Calculated properties

OH-terminated amorphous HfO$_2$ (6.7 OH nm⁻²), surface Hf atom (bonded to 6 O, and to Cl of the adsorbate; 3.1 Å below the adsorbate-free surface's top heavy atom) beside intact adsorbed SnCl4, adsorbate coverage of 0.84 per nm² by r2SCAN ΔSCF on r2SCAN+rVV10 geometries (remark: its lab check passed, but had no case like this; one small patch, and a learned potential made the glass; less sure for a transition metal in a compound) → Hf 4f7/2 CLS relative to the substrate component 0.57 eV, Hf 4f7/2 XPS shift due to initial-state effects, measured from the substrate's own peak 0.53 eV, final-state contribution to the Hf 4f7/2 core-level shift relative to the substrate peak 0.04 eV